{"formula": "clean Si(001)-2×1", "case": "reaction Ge2H6(g) → Ge2H5* + H* (dissociative adsorption) at neighbouring atoms of two dimers in one row (bare Si and bare Si), 2.36 nm² cell", "xc": "transition-state theory on HSE06-D3(BJ)//r2SCAN+rVV10", "remark": "r2SCAN+rVV10 missed its lab check on barriers", "log₁₀ of the first-order rate constant for reaction from the adsorbed state, in s⁻¹, at 1000 °C": 10.8}
{"formula": "amorphous SiO2 with 4.1×10¹⁴ OH/cm²", "case": "reaction O-H* + SiMe3Cl → O-SiMe3* + HCl (first ligand exchange), 1.45 nm² surface cell", "xc": "transition-state theory on r2SCAN+rVV10", "remark": "this method missed its lab check on barriers; one patch of a glass that a learned potential made; the reference surface relaxed to a lower form", "log₁₀ of the first-order rate constant for reaction from the adsorbed state, in s⁻¹, at 300 °C": 0.3, "log₁₀ of the first-order rate constant for reaction from the adsorbed state, in s⁻¹, at 400 °C": 2.0}
{"formula": "H-covered Si(001)-2×1", "case": "reaction GaCl3(g) + H* → GaCl2* + HCl(g) (exchange with a surface group; the two bonds swap partners) at a surface Ge atom next to Si, 2.36 nm² surface cell", "xc": "transition-state theory on rev-vdW-DF2//r2SCAN+rVV10", "remark": "not checked against measurements", "log₁₀ of the first-order rate constant for reaction from the adsorbed state, in s⁻¹, at 800 °C": 8.6, "log₁₀ of the first-order rate constant for reaction from the adsorbed state, in s⁻¹, at 1000 °C": 9.4}